Computed values

RhAg8 in I4/mmm, #139
functional: r²SCAN
unscreened Drude plasma frequency ħω_p: 5.69 eV
lowest unscreened intraband plasma energy over electric-field directions: 5.19 eV
plasmonic quality factor −ε_1/ε_2 at 633 nm: 1.0
fraction of incident sunlight absorbed by an opaque specimen: 28 %
visible transmittance T_vis at a film thickness of 10 nm: 29 %
width of the hyperbolic region: 0.00 eV

TiTaS4 in C2/m
functional: r2SCAN+rVV10
spectral reflectance R(λ) at 450 nm: 26 %
spectral reflectance R(λ) at 550 nm: 40 %
spectral reflectance R(λ) at 633 nm: 39 %
spectral reflectance R(λ) at 650 nm: 39 %

Sr3RhBi in C2/m, #12
functional: HSE
largest sphere-integrated Rh moment magnitude: 0.37 μB

MnHfN2 in I4_1/amd, #141
functional: r²SCAN
Mn 3d orbital occupancy per atom: 5.3
centroid of the occupied Mn 3d PDOS (E_F = 0): -3.45 eV
Hf 5d orbital occupancy per atom: 2.1
centroid of the occupied Hf 5d PDOS (E_F = 0): -5.16 eV
N 2p orbital occupancy per atom: 4.3
centroid of the occupied N 2p PDOS (E_F = 0): -4.71 eV